First-principles data

formula	system	theory	remark	distance from the attacked Si to the leaving O [Å]	distance from the attacked Si to the molecule's N [Å]	distance from the molecule's N to the transferred H [Å]	distance from the leaving O to the transferred H [Å]
vitreous Si2N2O	reaction Si-O + NH3 → Si-NH2 + H-O of one molecule with one Si-O bond, at the product geometry following scission of a representative 1.64 Å bond in a 114° Si–O–Si linkage, attacked Si originally attached to 1 O and 3 N, leaving-group O to 2 Si	r2SCAN+rVV10	a learned potential made the glass; other bonds change too; the attacked bond doesn't fully break	1.84	1.93	3.17	1.01